{"compound": "HfO2(-111) (monoclinic, clean surface)", "system": "W atom (bonded to 6 F, and to O of the surface) of intact adsorbed WF6, areal coverage of 0.76 per square nanometer", "method": "r²SCAN on r²SCAN+rVV10 geometries", "remark": "at best metastable, as a reacted form is lower", "Bader charge of W (ground state) [e]": 3.33}
{"compound": "aqueous cleavage of the Ge-O bond of Ge(OH)3-OSiH3 (a cluster model of SiGe's oxide) by H2O2 (keeping its O-O bond)", "system": "associative pathway, 3 additional explicit waters, etchant concentration 1 mol/L", "method": "ωB97M-V/SMD//B3LYP-D4", "remark": "this method missed its lab check", "gas-phase electronic part of the Gibbs energy barrier at 25 °C [kJ/mol]": -20.5, "continuum solvation part of the Gibbs energy barrier at 25 °C [kJ/mol]": 28.3, "zero-point part of the Gibbs energy barrier at 25 °C [kJ/mol]": 1.9, "thermal enthalpy part of the Gibbs energy barrier at 25 °C [kJ/mol]": -4.2, "entropic (-TΔS) part of the Gibbs energy barrier at 25 °C [kJ/mol]": 65.4}
{"compound": "CFClI → CClI + F (gas phase)", "method": "B2GP-PLYP-D3(BJ)//ωB97X-D3(BJ)", "remark": "not checked against measurements", "bond dissociation energy at 0 K [eV]": 4.27}
{"compound": "Ta2C", "space_group": "P-3m1", "system": "Co migration by the vacancy mechanism, on Ta's site, paired with a vacancy of Ta", "method": "DFT (r2SCAN)", "remark": "this method missed its lab check", "activation energy of diffusion at a fixed vacancy concentration [eV]": 2.30}
{"compound": "amorphous In-Ga-Zn oxide (In:Ga:Zn = 10:1:1)", "system": "In atom (bonded to 5 O; 2.80 Å from the defect) at interstitial H (charge +1; as a hydroxyl; nearest metals In at 2.7 Å, In at 2.7 Å, In at 2.8 Å, In at 2.8 Å and In at 2.9 Å)", "method": "DFT (r2SCAN)", "remark": "such values missed their lab check, which had only other elements; a learned potential made the glass", "quadrupole coupling C_Q of ¹¹⁵In [MHz]": -215, "field-gradient asymmetry η": 0.55}
{"compound": "tetragonal BaMg2Pb2", "space_group": "P4/nmm", "system": "r2SCAN-relaxed structure", "method": "LAK", "ballistic conductance per area (across the (001) plane) [×10¹⁵ S/m²]": 0.0477, "ballistic conductance per area (across the (100) plane) [×10¹⁵ S/m²]": 0.333, "ballistic conductance per area (across the (110) plane) [×10¹⁵ S/m²]": 0.289, "ballistic conductance per area (across the (101) plane) [×10¹⁵ S/m²]": 0.310, "ballistic conductance per area (across the (111) plane) [×10¹⁵ S/m²]": 0.279}
{"compound": "isolated neutral Nb–Sb atom pair", "system": "energetically most favorable electronic state identified", "method": "scalar-relativistic r²SCAN", "highest occupied orbital energy (2.4 Å apart) [eV]": -4.94}
{"compound": "Si in place of one Mo atom 2.4 Å below the Si-terminated hexagonal MoSi2(10-11) surface", "method": "r²SCAN+rVV10 on rescaled rev-vdW-DF2 geometries", "remark": "the same calculation in rev-vdW-DF2 missed its lab check on pure metals", "substitution energy (Si taken from solid Si, Mo returned to solid Mo) [eV]": 3.48, "segregation energy (from the like site 4.6 Å deep, negative if this site is favored) [eV]": -1.09}
{"compound": "tetragonal Al3Zr", "space_group": "I4/mmm", "system": "substitutional Zr on the Al sublattice paired with a single Al vacancy, tetragonal D0₂₃ phase, Pearson symbol tI16", "method": "RPBE", "remark": "the same calculation in r2SCAN missed its lab check on diffusion in compounds", "effective formation energy (stoichiometric crystal at 300 °C) [eV]": 2.70}
{"compound": "aqueous cleavage of the Si-O bond of Si(OH)3-OH by H2O2 (keeping its O-O bond)", "system": "associative pathway, 3 additional explicit waters, etchant concentration 1 mol/L", "method": "PBE0-D3(BJ)/SMD//B3LYP-D4", "remark": "this method missed its lab check; in ωB97M-V/SMD it lies below a neighboring minimum, so is no barrier from that side", "Gibbs energy of the first transition state relative to the separated reactants (Si-O forms and H transfer, 25 °C) [kJ/mol]": 69.7, "Gibbs energy of the second transition state relative to the separated reactants (H transfer, 25 °C) [kJ/mol]": 67.3}
{"compound": "wurtzite Ga0.75Sc0.25N with 4.17% In on the cation sublattice", "system": "zero external stress, random alloy modelled by one Ga34Sc12In2N48 SQS", "method": "r²SCAN+rVV10", "remark": "not checked against measurements", "longitudinal sound speed along c at open circuit [km/s]": 7.25}
{"compound": "In-doped wurtzite AlN with In on 16.7% of cation sites, filling adjacent (0001) planes one after another", "system": "relaxed lattice, Al40In8N48 simulation cell", "method": "DFT (PBEsol)", "longitudinal sound speed along c at open circuit [km/s]": 9.40}
{"compound": "gas-phase dissociative electron attachment e⁻ + W(iPr)Cl5 → WCl5 + iPr⁻", "method": "ωB97M-V//ωB97X-D3(BJ)", "remark": "not checked against measurements", "thermochemical threshold energy at 0 K [eV]": 0.98}
{"compound": "ordinary near-interface As–As bond in Al2O3/In0.5Ga0.5As(001) (As-terminated substrate)", "system": "1.2 Å into the In0.5Ga0.5As from interface 2, the lower As-terminated (001) face of In0.5Ga0.5As against Al2O3, total charge 0, reaction: As-As + H2 → As-H + H-As", "method": "RPBE + transition-state theory with a kT/h prefactor", "remark": "one path at one site in one model; a higher saddle may be missing; more than one step, with one saddle converged; not checked against measurements", "log10 of the zero-point-corrected forward rate per second (at 125 °C)": -2.1, "log10 of the zero-point-corrected forward rate per second (at 400 °C)": 4.3, "log10 of the zero-point-corrected reverse rate per second (at 125 °C)": 1.0, "log10 of the zero-point-corrected reverse rate per second (at 400 °C)": 6.1}
{"compound": "reaction Mo((CH3)3CN)2(C2H5)Cl* → Mo((CH3)3CN)2(C2H4)Cl* + H* on Mo(110)", "method": "rev-vdW-DF2", "remark": "this method puts whole depositions too far uphill; a bond is so stretched that an adsorbate may be little more than its pieces", "reaction energy (each species adsorbed separately) [eV]": -0.76}
{"compound": "Mo-doped Σ11 (113)[1-10] symmetric tilt grain boundary in fcc Cu", "system": "one segregated atom for every 0.85 nm² of boundary", "method": "DFT (r2SCAN)", "remark": "not checked against measurements", "free-surface segregation energy from a substitutional site in bulk Cu (negative if bound) (solute left where the cleavage finds it) [eV]": 0.40}
{"compound": "Si–Si scission by aqueous NH4⁺/HF2⁻ in Si(SiH3)2(OH)-SiH3 (Si cluster model)", "system": "reactants plus 3 explicit H2O, preformed etchant complex conc. 1 M, associative mechanism", "method": "ωB97M-V/SMD//B3LYP-D4", "remark": "this method missed its lab check", "electronic energy of the reactant complex relative to the separated reactants [kJ/mol]": -33.1, "electronic energy of the first transition state relative to the separated reactants (Si-F forms) [kJ/mol]": 1.7, "electronic energy of the intermediate relative to the separated reactants (adduct) [kJ/mol]": -19.2, "electronic energy of the second transition state relative to the separated reactants (Si-Si breaks and H transfer) [kJ/mol]": 37.1, "electronic energy of the product complex relative to the separated reactants [kJ/mol]": -123.9}
{"compound": "breaking of the Ga-As bond in a cluster model of GaAs, GaCl2(H2O)-AsH2, on reaction with H3PO4 in the aqueous phase", "system": "with 3 extra explicit water molecules and 1 M etchant, route where the new group first attaches to the metal", "method": "ωB97M-V/C-PCM//B3LYP-D4", "remark": "this method missed its lab check; includes the metal's uptake of water; the metal may hold too few waters", "Gibbs energy of the product complex relative to the separated reactants (25 °C) [kJ/mol]": -8.5}
{"compound": "polar orthorhombic (Pca21) Hf0.5Zr0.5O2 with Al on 6.25% of the cation sites and compensating vacancies on 1.56% of the O sites", "system": "(001) film, +2% biaxial strain, Hf15Zr15Al2O63 SQS cell, homogeneous polarization switching via the tetragonal phase", "method": "r²SCAN+rVV10", "remark": "the tetragonal structure is distorted", "volume per cation site (at the transition state) [Å³]": 34.34, "calculated band gap (at the transition state) [eV]": 3.89}
{"compound": "one Zr adatom on free-standing 1L 1H-MoS2 with one substitutional Nb (Nb_Mo)", "method": "RPBE on r²SCAN+rVV10 geometries", "remark": "not checked against measurements; assumes that the spin changes freely", "barrier to pass through the sheet from where it lands [eV]": 3.64}
{"compound": "Ge vacancy near the interface of pseudomorphic Si0.75Ge0.25 on Si(001)", "system": "0.7-Å depth into Si0.75Ge0.25 relative to interface 1, bonded to 4 Si atoms", "method": "HISS", "remark": "one site in one model; the defect moves or rebonds away from this site; the same calculation in HSE06 missed its lab check", "transition level above valence band of Si0.75Ge0.25 (-1/-2) [eV]": 1.06}
{"compound": "hydrogenated silicon-rich silicon nitride (SRN, a-SiN:H, H atomic fraction 13%) represented by Si52N56H16", "system": "reaction Si-N + NH3 → Si-NH2 + H-N of one molecule with one Si-N bond, at one 1.78 Å bond picked as typical, with the attacked Si bonded to 3 N and 1 Si, and the leaving N to 3 Si at angles of 116° and 122° to the bond, in the product", "method": "r²SCAN+rVV10", "remark": "the glass is a bond-switching model; the attacked bond doesn't fully break", "distance from the attacked Si to the leaving N [Å]": 2.03, "distance from the attacked Si to the molecule's N [Å]": 1.87, "distance from the molecule's N to the transferred H [Å]": 2.13, "distance from the leaving N to the transferred H [Å]": 1.03}
{"compound": "dissociative ionization of gaseous HCOOH into HOCH + O⁺ + 2 e⁻ by electron impact", "system": "parent molecule: formic acid", "method": "CCSD(T)//ωB97X-D3(BJ)", "thermochemical threshold energy at 0 K [eV]": 20.97}
{"compound": "the reaction TiF4* + AlI2* → AlFI2* + TiF3* on Al-terminated γ-TiAl(110)", "method": "r²SCAN+rVV10//rev-vdW-DF2", "remark": "the same calculation in rev-vdW-DF2 missed its lab check; the slab's lower magnetic state isn't used", "activation barrier from the separately adsorbed reactants [eV]": 0.65}